DFT (r2SCAN) predicts that a Ga atom (bonded to 4 O; 3.85 Å from the defect) at an O vacancy (charge +2; the missing O was bonded to 2 In and 1 Ga; nearest metals In at 2.5 Å, Ga at 2.6 Å, In at 2.6 Å, In at 3.2 Å and In at 3.5 Å) in amorphous In-Ga-Zn oxide (In:Ga:Zn = 4:1:1) (remark: not checked against measurements; a learned potential made the glass; without the cell's charged background, about 0.2 eV higher per unit of positive charge; with the core hole its sign may differ) has a Ga 1s binding energy shift in the initial-state approximation, relative to the Ga mean in the pristine film of -0.03 eV and a defect-induced initial-state shift in the Ga 1s binding energy of the same atom of 0.34 eV. DFT (LDA) gives Ga-substituted polar orthorhombic Hf₀.₇₅Zr₀.₂₅O₂ with Ga on 12.5% of cation sites and 3.12% of the O sites vacant to compensate it (fully relaxed, one Hf₂₁Zr₇Ga₄O₆₂ SQS, uniform shift-across (SA) switching path through Pbcm, O passing through the cation planes) (remark: not checked against measurements; includes an atom's hop to another site) a ferroelectric switching barrier of 145.6 meV per formula unit, an energy difference between the reversed and initial states at fixed dopant positions of 18.2 meV per formula unit and a Ps = ΔP/2 along the c axis of 75.8 μC cm⁻². DFT (r2SCAN) gives Pᵢ in Ta₂N (#162) (P kicks out one N and occupies its site, PH₃ and H₂ partial pressures of 1 bar each, neglecting compound formation) (remark: not checked against measurements; the lowest interstitial has a host atom off its site, which may take a high barrier to reach; in the undisturbed crystal it would dissolve less, bind to vacancies more strongly and perhaps move faster) a log10 of the phosphorus solubility (atoms per host atom) at 100 °C of -30.3, a log10 of the phosphorus solubility (atoms per host atom) at 400 °C of -16.6 and a log10 of the phosphorus solubility (atoms per host atom) at 800 °C of -10.1. LC-ωPBE-D3(BJ)/SMD//B3LYP-D4 gives H2O, assisted by NH₃, cleaving the Si-Si bond of SiH₂-Si in water on an edge of a ten-atom silicon cluster capped with H modelling a (100) surface (adduct-free direct pathway, 1 M etchant, 3 added explicit waters) (remark: this method missed its lab check; the change with temperature is unreliable) a log10 k (Eyring, per bond, k in s⁻¹, 80 °C, 1 M etchant) of -0.8. PBEsol on HSE06 geometries predicts that a Ti_Al-Y_Al pair in AlN (charge 0, spin 1/2, about Cs symmetry, nucleus: Al with 4 N at 1.87 to 1.90 Å, 3.17 Å from the atom with the most spin, mean of 2 alike) (remark: the isotropic part lacks core polarization) has an a_iso(²⁷Al) of 17.1 MHz and a ²⁷Al dipolar hyperfine coupling b (A∥ = a_iso + 2b) of 1.15 MHz. r²SCAN+rVV10 gives the band of the symmetric N-H stretch of hydrogen-bonded NH2 bonded to Si (mixed with the antisymmetric N-H stretch of weakly hydrogen-bonded NH2 bonded to Si; one mode per cell) at the reacting site before the step N-H* + SiMe3(NMe2) → N-SiMe3* + HNMe2 on a-Si₃N₄ with 4.3 NH₂ sites/nm² and 4.3 NH sites/nm² (computational cell 1.2 nm² in area) (remark: such values missed their lab check in r2SCAN+rVV10; one small patch, and a learned potential made the glass; rough for a hydrogen-bonded group) a Morse-estimated fundamental ν01 of 3357 cm^-1. DFT (r2SCAN) predicts that Ti diffusion in the Ru bulk (remark: this method missed its lab check) has an activation energy for diffusion (including any defect formation energy) of 5.06 eV. DFT (r2SCAN) gives V substituted at the Ta position in non-crystalline TaB₂ (site-averaged) (remark: not checked against measurements; a learned potential made the glass) a substitutional formation energy referenced to bulk V and bulk Ta of -0.01 eV. DFT (r2SCAN) gives Fe at the coincidence interface of Mo(110) with bcc Ta(110) (substituting on the most compressed Mo site, one solute atom per 0.63 nm², matched at 9:8 surface cells, rotated by 19.5°, Ta strained by 1.1% and 1.1%) (remark: not checked against measurements; an idealized interface, with no sites tried inside the Ta; an atom of the conductor has entered the other material) an E_seg relative to a substitutional site in bulk Mo (negative if bound) of 0.14 eV. hybrid DFT (HSE06) predicts that substitutional vanadium on the aluminum site in ordered AlSb₀.₇₅As₀.₂₅ (#215) (atomically ordered alloy) (remark: this method missed its lab check) has a max. stable charge state q of 0.00 e and a lowest stable charge state q of -1 e. DFT (r2SCAN) gives an O atom (bonded to 1 In and 3 Ga; 3.65 Å from the defect) at interstitial H (charge -1; as H on metal; nearest metals Ga at 1.5 Å, Ga at 1.9 Å, Ga at 2.8 Å, In at 3.0 Å and Ga at 3.1 Å) in amorphous In-Ga-O with In:Ga = 1:2 (remark: such values missed their lab check; a learned potential made the glass; usually not the lowest form at this charge) an oxygen-17 quadrupolar coupling C_Q of -2.48 MHz and a quadrupolar asymmetry parameter ηQ of 0.39. DFT (r2SCAN) gives Zr (P63/mmc) (in shear on (0001) along [1-100], other stresses relaxed) a relative volume change at 1.4% shear strain of 0.0 %, a relative volume change at 3.5% shear strain of -0.1 %, a relative volume change at 7% shear strain of -0.2 %, a relative volume change at 10.5% shear strain of -0.4 %, a relative volume change at 14% shear strain of -0.6 % and a relative volume change at 15.8% shear strain of -0.8 %.